{"compound": "KTiCl₃", "space_group": "P6₃/mmc, hexagonal", "method": "rev-vdW-DF2", "formation energy from the elements [eV/atom]": -1.8}